- B1 GaSb: LDA density of states within about 0.2 eV of the Fermi level 0.588 states/eV per atom, mean Fermi velocity 11.39 10⁵ m/s
- RhTi (space group P-6m2): PBE density of states within about 0.2 eV of the Fermi level 1.453 states/eV per atom, mean Fermi velocity 2.674 10⁵ m/s
- NbMoS2Se2 (space group P-6m2), on the lattice of MoReS2Se2: rSCAN density of states within about 0.2 eV of the Fermi level 0.620 states/eV per atom
- MoNBr (space group Cmmm), at 6 GPa: PBEsol density of states within about 0.2 eV of the Fermi level 0.716 states/eV per atom
- NiPtCoFe (space group Pmmm), +1% biaxial strain in the (001) plane: LDA density of states within about 0.2 eV of the Fermi level 0.808 states/eV per atom, spin polarisation near the Fermi level -38.36 %, largest spin moment on one atom 2.796 μB
- β-MnNi, on the lattice of NiGa: PW91 density of states within about 0.2 eV of the Fermi level 0.770 states/eV per atom, mean Fermi velocity 3.223 10⁵ m/s, spin polarisation near the Fermi level -62.74 %, largest spin moment on one atom 3.492 μB
- Pb2CGe (space group Pmn2_1): PBEsol+D3 density of states within about 0.2 eV of the Fermi level 0.150 states/eV per atom
- SnGe9 (space group Imm2), at 4 GPa: PBE+D3 density of states within about 0.2 eV of the Fermi level 0.020 states/eV per atom
- Mn3GeC (space group Pm-3m): LDA density of states within about 0.2 eV of the Fermi level 0.656 states/eV per atom, spin polarisation near the Fermi level -36.81 %, largest spin moment on one atom 1.103 μB
- PdNi (space group Pm-3m), at 1.5 GPa: PBEsol density of states within about 0.2 eV of the Fermi level 1.497 states/eV per atom, mean Fermi velocity 2.910 10⁵ m/s, largest spin moment on one atom 0.715 μB
- NiSe (space group Fm-3m), +1.5% biaxial strain in the (001) plane: PBEsol density of states within about 0.2 eV of the Fermi level 0.747 states/eV per atom, mean Fermi velocity 6.894 10⁵ m/s, energy relative to the unstrained cell 5.478 meV/atom, mean in-plane stress, positive in tension 3.968 GPa
- MoTiN2 (space group P-6m2), -1.5% biaxial strain in the (0001) plane: TPSS density of states within about 0.2 eV of the Fermi level 0.527 states/eV per atom
- C15 Laves phase Pt2Ba: PBE density of states within about 0.2 eV of the Fermi level 0.551 states/eV per atom, shear modulus (Hill average) 38.19 GPa, Young's modulus (Hill average) 102.0 GPa, elastic constant C11 144.3 GPa, elastic constant C12 82.16 GPa, elastic constant C44 43.85 GPa
- Te (space group Pm-3m): PBE density of states within about 0.2 eV of the Fermi level 0.592 states/eV per atom
- MoHfN2 (space group P-3m1): r2SCAN (remark: doubtful) density of states within about 0.2 eV of the Fermi level 0.278 states/eV per atom
- Co2SrGe2 (space group I4/mmm): optB88-vdW density of states within about 0.2 eV of the Fermi level 0.505 states/eV per atom
- Ti3VC2N2 (space group Cm), -3.6% biaxial strain in the (001) plane, other dimensions held: PBEsol density of states within about 0.2 eV of the Fermi level 0.381 states/eV per atom, energy relative to the unstrained cell 62.09 meV/atom, mean in-plane stress, positive in tension -32.20 GPa
- Ni6FeMn (space group P4/mmm), +2.4% biaxial strain in the (110) plane: PBE density of states within about 0.2 eV of the Fermi level 0.727 states/eV per atom, spin polarisation near the Fermi level -43.45 %, largest spin moment on one atom 3.341 μB, energy relative to the unstrained cell 14.25 meV/atom, mean in-plane stress, positive in tension 8.575 GPa
- GeBiSbS4 (space group R3m), on the lattice of GeBiSbSe4: LDA (remark: doubtful) density of states within about 0.2 eV of the Fermi level 0.094 states/eV per atom
- VSe2 (space group Pnnm): PBE density of states within about 0.2 eV of the Fermi level 0.428 states/eV per atom, spin polarisation near the Fermi level 58.50 %, largest spin moment on one atom 1.280 μB
- RuHfCa2O6 (space group P4/mmm), on the lattice of Sr2HfRuO6: PBEsol (remark: doubtful) density of states within about 0.2 eV of the Fermi level 0.325 states/eV per atom, spin polarisation near the Fermi level -15.81 %, largest spin moment on one atom 0.961 μB
- MoZrN2 (space group P-3m1): PBE density of states within about 0.2 eV of the Fermi level 0.323 states/eV per atom
- PbSiGe (space group Cm), on the lattice of SnSiGe: PBE density of states within about 0.2 eV of the Fermi level 0.091 states/eV per atom
- WNbS4 (space group P-6m2), on the lattice of NbWSe4: r2SCAN density of states within about 0.2 eV of the Fermi level 0.507 states/eV per atom